Simulation summary

CsNaThO3 (P21/m); r2SCAN; electron mass (normal to the ab plane) 0.50 m_e; electron mass (along b) 0.53 m_e; electron mass (along a) 0.82 m_e